Calculated properties

We ran PBEsol (partly with r2SCAN force constants) + T-matrix and Boltzmann transport on In$_{Si}$ in 4H-CSi (4H, hexagonal silicon site, -1 charge state, defect density 1e20 cm⁻³, electron-phonon scattering neglected) (remark: the same calculation in r2SCAN missed its lab check on dopants that give free carriers; the defect's scattering is probably a little low; from a small supercell, whose images affect the defect strongly) and found that its mean phonon-defect scattering rate at 2 THz (force-constant perturbation only) is 0.038 ns⁻¹, its mean phonon-defect scattering rate at 3 THz (force-constant perturbation only) is 0.22 ns⁻¹, its mean phonon-defect scattering rate at 4 THz (force-constant perturbation only) is 0.93 ns⁻¹, its mean phonon-defect scattering rate at 6 THz (force-constant perturbation only) is 15 ns⁻¹, its mean phonon-defect scattering rate at 8 THz (force-constant perturbation only) is 85 ns⁻¹ and its mean phonon-defect scattering rate at 12 THz (force-constant perturbation only) is 36 ns⁻¹.